[r2SCAN meta-GGA] CaO₃ (Aea2, #41): electron Frohlich coupling = 4.97, electron polaron binding = 225 meV, electron polaron mass = 6.5 m_e, hole Frohlich coupling = 5.70, mean longitudinal polar phonon = 42 meV
[r2SCAN+rVV10 and r2SCAN] 2H-SnS2 (P-3m1): electron Frohlich coupling = 0.886, electron polaron binding = 33 meV, electron polaron mass = 0.52 m_e, hole Frohlich coupling = 1.70, hole polaron binding = 65 meV, hole polaron mass = 1.8 m_e
[r2SCAN meta-GGA] Y₂MgF₈ (C2/m, #12): electron Frohlich coupling = 4.10, electron polaron binding = 239 meV, electron polaron mass = 1.7 m_e, mean longitudinal polar phonon = 55 meV
[r2SCAN meta-GGA] sodium azide (R3̄m, #166): electron Frohlich coupling = 5.37, electron polaron binding = 228 meV, electron polaron mass = 7.6 m_e, hole Frohlich coupling = 7.40, mean longitudinal polar phonon = 40 meV
[r2SCAN+rVV10 and r2SCAN] Mg₂ZnTe₃ (Cc, #9): electron Frohlich coupling = 0.452, electron polaron binding = 14 meV, electron polaron mass = 0.19 m_e, hole Frohlich coupling = 0.957, hole polaron binding = 30 meV, mean longitudinal polar phonon = 31 meV
[r2SCAN meta-GGA] disodium trithiocarbonate (C2/c, #15): electron Frohlich coupling = 3.63, electron polaron binding = 92 meV, electron polaron mass = 2.2 m_e, mean longitudinal polar phonon = 24 meV
[r2SCAN meta-GGA] Na₂BaSi₂O₆ (P2₁, #4): electron Frohlich coupling = 3.21, electron polaron binding = 158 meV, electron polaron mass = 0.91 m_e, mean longitudinal polar phonon = 47 meV
[r2SCAN meta-GGA] aluminium tetraoxycarbide (Cmc2₁, #36): electron Frohlich coupling = 1.14, electron polaron binding = 112 meV, electron polaron mass = 0.49 m_e, mean longitudinal polar phonon = 96 meV
[r2SCAN meta-GGA] YAl₃N₄ (Cm, #8): electron Frohlich coupling = 0.675, electron polaron binding = 63 meV, electron polaron mass = 0.33 m_e, hole Frohlich coupling = 2.59, hole polaron binding = 250 meV, mean longitudinal polar phonon = 93 meV
[r2SCAN meta-GGA] Na2Er2B2TeO10 (P21/c): electron Frohlich coupling = 2.70, electron polaron binding = 172 meV, electron polaron mass = 1.2 m_e, hole Frohlich coupling = 12.1, mean longitudinal polar phonon = 61 meV
[r2SCAN meta-GGA] BT2 (C2, #5): electron Frohlich coupling = 2.85, electron polaron binding = 207 meV, electron polaron mass = 2.2 m_e, hole Frohlich coupling = 5.89, mean longitudinal polar phonon = 71 meV
[r2SCAN+rVV10 and r2SCAN] Ge₂SiAs₃ (C2/m, #12): electron Frohlich coupling = 0.077, electron polaron binding = 2.2 meV, electron polaron mass = 0.40 m_e, hole Frohlich coupling = 0.097, hole polaron binding = 2.8 meV, hole polaron mass = 0.36 m_e